Computed values

C8H12CuN6O6S2 (No. 14) by r2SCAN+rVV10 → principal EFG component V_zz at the Cu site 5.91 ×10²¹ V/m², Cu quadrupolar asymmetry parameter η_Q 0.84, magnitude of the Cu quadrupole coupling constant 31.4 MHz, frequency of the uppermost Cu NQR line 17.5 MHz, principal EFG component V_zz at the S site 15.1 ×10²¹ V/m², S quadrupolar asymmetry parameter η_Q 0.45